## Mg2Nb2Zr (I4/mmm)
PBEsol+DMFT results
computed VBM–CBM gap: 0.00 eV

## Ta4RhAu3 (I4/mmm)
SCAN results
computed VBM–CBM gap: 0.00 eV

## CdZrF6 (cadmium hexafluorozirconate) (Fm-3m), pressurized to 16 GPa
HISS results
computed VBM–CBM gap: 9.01 eV

## ZnTeO4 (P2/c), pressurized to 4 GPa
HSE06 results
computed VBM–CBM gap: 3.00 eV